vacuum-separated Hf<sub>0.5</sub>Zr<sub>0.5</sub>O<sub>2</sub> (011) slab containing 8 cation planes and constructed from the non-centrosymmetric orthorhombic structure (space group Pca2_1), polar axis c, Hf and Zr in alternate planes, with 1 H2O taken up on each face and 1 × (H⁺ taken off on the positive face and H⁺ added on the negative face) per 37 Å² cell | r²SCAN+rVV10 (remark: not checked against measurements) | mean Bader charge of the cations in cation layer 7 from the face the polarization points toward 2.68 e | mean Bader charge of the cations in cation layer 8 from the face the polarization points toward 2.64 e
vacuum-separated HfO<sub>2</sub> (111) slab containing 8 cation planes and constructed from the non-centrosymmetric orthorhombic structure (space group Pca2_1), polar axis c, with 1 × (F⁻ added on the positive face and O replaced by F on the negative face) per 45 Å² cell | r²SCAN+rVV10 (remark: not checked against measurements) | mean Bader charge of the cations in cation layer 7 from the face the polarization points toward 2.67 e | mean Bader charge of the cations in cation layer 8 from the face the polarization points toward 2.65 e